SevenNet-l3i5 (machine-learned potential) run on Pb2ZrTaO6 (Fm-3m) finished: longitudinal sound velocity vl (polycrystalline) = 5.022 km/s, polycrystalline shear wave velocity = 2.482 km/s, Debye temperature derived from elastic moduli = 341.6 K
DFT-r2SCAN run on MnFe2Pb3 intermetallic (No. 65) finished: longitudinal sound velocity vl (polycrystalline) = 3.252 km/s, polycrystalline shear wave velocity = 1.795 km/s, Debye temperature derived from elastic moduli = 214.8 K
PET-OMAD-S (machine-learned potential) run on LaMg5 intermetallic (No. 216) finished: longitudinal sound velocity vl (polycrystalline) = 3.975 km/s, polycrystalline shear wave velocity = 1.714 km/s, Debye temperature derived from elastic moduli = 195.6 K
DFT-r2SCAN run on antiperovskite Y3TlC finished: longitudinal sound velocity vl (polycrystalline) = 5.116 km/s, polycrystalline shear wave velocity = 3.227 km/s, Debye temperature derived from elastic moduli = 368.2 K
DFT-PBEsol run on Zn3PbTe4 (zinc lead telluride) (No. 215), using the Cd3PbTe4 cell parameters finished: longitudinal sound velocity vl (polycrystalline) = 2.400 km/s, polycrystalline shear wave velocity = 1.214 km/s, Debye temperature derived from elastic moduli = 121.3 K
DFT-PBEsol run on Mn2SbBi (R-3m) finished: longitudinal sound velocity vl (polycrystalline) = 3.382 km/s, polycrystalline shear wave velocity = 1.744 km/s, Debye temperature derived from elastic moduli = 209.2 K
rigid-ion Morse (force field) run on BaTiO3 (Pm-3m), at 12 GPa finished: longitudinal sound velocity vl (polycrystalline) = 7.501 km/s, polycrystalline shear wave velocity = 4.109 km/s, Debye temperature derived from elastic moduli = 595.2 K [observed: BaTiO3 (P4mm) at ambient pressure: longitudinal speed of sound 5.64 km/s, transverse speed of sound 2.9 km/s]
PET-OMAD-S (machine-learned potential) run on Sr2SnPtO6 (strontium tin platinum oxide) (No. 225) finished: longitudinal sound velocity vl (polycrystalline) = 6.041 km/s, polycrystalline shear wave velocity = 3.372 km/s, Debye temperature derived from elastic moduli = 477.5 K
PET-OMat-S (machine-learned potential) run on WPd3 intermetallic (No. 223) finished: longitudinal sound velocity vl (polycrystalline) = 4.633 km/s, polycrystalline shear wave velocity = 2.059 km/s, Debye temperature derived from elastic moduli = 277.9 K
DFT-PBEsol run on MnFePtCo (Imm2) finished: longitudinal sound velocity vl (polycrystalline) = 5.204 km/s, polycrystalline shear wave velocity = 3.049 km/s, Debye temperature derived from elastic moduli = 441.4 K
MACE-MPA-0 (machine-learned potential) run on Zr6AlSnC2 (zirconium aluminum tin carbide) (No. 225) finished: longitudinal sound velocity vl (polycrystalline) = 5.837 km/s, polycrystalline shear wave velocity = 3.202 km/s, Debye temperature derived from elastic moduli = 400.5 K
PET-MAD-S 1.6 (machine-learned potential) run on Sc2Pd6B (scandium palladium boride) (No. 225) finished: longitudinal sound velocity vl (polycrystalline) = 4.561 km/s, polycrystalline shear wave velocity = 2.150 km/s, Debye temperature derived from elastic moduli = 291.7 K
DFT-r2SCAN run on TaVCo6 (Pmm2) (remark: doubtful) finished: longitudinal sound velocity vl (polycrystalline) = 5.463 km/s, polycrystalline shear wave velocity = 2.801 km/s, Debye temperature derived from elastic moduli = 411.9 K
GFN1-xTB (tight binding) run on Rh7Au intermetallic (No. 225) finished: longitudinal sound velocity vl (polycrystalline) = 4.420 km/s, polycrystalline shear wave velocity = 2.021 km/s, Debye temperature derived from elastic moduli = 276.9 K
PET-OMat-S+D3(BJ) (machine-learned potential) run on NaBaZnSb (sodium barium zinc antimonide) (No. 216) finished: longitudinal sound velocity vl (polycrystalline) = 2.978 km/s, polycrystalline shear wave velocity = 1.561 km/s, Debye temperature derived from elastic moduli = 166.5 K
MACE-MPA-0 (machine-learned potential) run on Cu3BiS4 (P-43m) finished: longitudinal sound velocity vl (polycrystalline) = 3.735 km/s, polycrystalline shear wave velocity = 1.497 km/s, Debye temperature derived from elastic moduli = 184.5 K
DFT-PBEsol run on Ba3GeO (No. 221), using the Ba3SnO cell parameters finished: longitudinal sound velocity vl (polycrystalline) = 3.583 km/s, polycrystalline shear wave velocity = 2.176 km/s, Debye temperature derived from elastic moduli = 226.0 K
DFT-r2SCAN run on VC (vanadium carbide) (No. 187) finished: longitudinal sound velocity vl (polycrystalline) = 9.442 km/s, polycrystalline shear wave velocity = 5.342 km/s, Debye temperature derived from elastic moduli = 841.3 K
PET-OMat-S (machine-learned potential) run on Nb6PdGa intermetallic (No. 200) finished: longitudinal sound velocity vl (polycrystalline) = 5.053 km/s, polycrystalline shear wave velocity = 2.399 km/s, Debye temperature derived from elastic moduli = 309.1 K
DFT-r2SCAN run on B2 UAs (remark: doubtful) finished: longitudinal sound velocity vl (polycrystalline) = 3.646 km/s, polycrystalline shear wave velocity = 1.821 km/s, Debye temperature derived from elastic moduli = 216.7 K
MACE-MPA-0 (machine-learned potential) run on LaAuCu4 intermetallic (No. 216) finished: longitudinal sound velocity vl (polycrystalline) = 3.620 km/s, polycrystalline shear wave velocity = 1.728 km/s, Debye temperature derived from elastic moduli = 228.4 K
DFT-PBEsol run on Ca8Co intermetallic (No. 225) finished: longitudinal sound velocity vl (polycrystalline) = 4.049 km/s, polycrystalline shear wave velocity = 2.223 km/s, Debye temperature derived from elastic moduli = 222.8 K
MACE-MPA-0 (machine-learned potential) run on AuCu7 intermetallic (No. 225) finished: longitudinal sound velocity vl (polycrystalline) = 4.351 km/s, polycrystalline shear wave velocity = 2.138 km/s, Debye temperature derived from elastic moduli = 304.9 K
SevenNet-l3i5+D3(BJ) (machine-learned potential) run on InGa2AlSb4 (indium gallium aluminum antimonide) (No. 39) finished: longitudinal sound velocity vl (polycrystalline) = 3.464 km/s, polycrystalline shear wave velocity = 1.730 km/s, Debye temperature derived from elastic moduli = 186.1 K
DFT-r2SCAN run on Ni2Cu3 intermetallic (No. 71) finished: longitudinal sound velocity vl (polycrystalline) = 5.459 km/s, polycrystalline shear wave velocity = 2.748 km/s, Debye temperature derived from elastic moduli = 412.4 K
PET-OMat-S (machine-learned potential) run on AlAs (Pa-3), on the lattice of GaAs finished: longitudinal sound velocity vl (polycrystalline) = 5.311 km/s, polycrystalline shear wave velocity = 3.072 km/s, Debye temperature derived from elastic moduli = 362.7 K [observed: unstrained AlAs (F-43m): longitudinal speed of sound 5.7 km/s (approximate, derived from GaAs/AlAs superlattice line frequencies with elastic model, along growth axis, Raman folded acoustic phonons); unstrained AlAs (sphalerite, F-43m): Debye temperature 417 K]
DFT-r2SCAN run on Fe2In (P-3m1), on the lattice of Fe2Al finished: longitudinal sound velocity vl (polycrystalline) = 6.388 km/s, polycrystalline shear wave velocity = 3.122 km/s, Debye temperature derived from elastic moduli = 452.1 K
MACE-MPA-0 (machine-learned potential) run on NpSe (neptunium selenide) (No. 221) finished: longitudinal sound velocity vl (polycrystalline) = 3.368 km/s, polycrystalline shear wave velocity = 1.700 km/s, Debye temperature derived from elastic moduli = 202.5 K
vdW-DF2 run on Sr3SnS (Pm-3m) finished: longitudinal sound velocity vl (polycrystalline) = 3.907 km/s, polycrystalline shear wave velocity = 2.305 km/s, Debye temperature derived from elastic moduli = 226.0 K
SOGGA run on MnSe (manganese selenide) (No. 194) (remark: not the ground state) finished: longitudinal sound velocity vl (polycrystalline) = 3.757 km/s, polycrystalline shear wave velocity = 2.268 km/s, Debye temperature derived from elastic moduli = 291.1 K [observed: MnSe (cubic, Fm-3m): Debye temperature 360 K]
N12 run on PbO (Fm-3m), on the lattice of BaO finished: longitudinal sound velocity vl (polycrystalline) = 2.736 km/s, polycrystalline shear wave velocity = 1.530 km/s, Debye temperature derived from elastic moduli = 184.4 K
MACE-MPA-0 (machine-learned potential) run on HgIn2O4 (mercury indium oxide) (No. 227) finished: longitudinal sound velocity vl (polycrystalline) = 4.370 km/s, polycrystalline shear wave velocity = 1.984 km/s, Debye temperature derived from elastic moduli = 270.5 K